Calculated properties

With PW91, we obtain for ZnCdSi₂Bi₄ in I4̄ (remark: doubtful: it includes the strain energy of another functional's geometry) an energy relative to the composition-weighted average of CdSiBi₂ and ZnSiBi₂ in their I4̄2d forms of 5.336 meV atom⁻¹.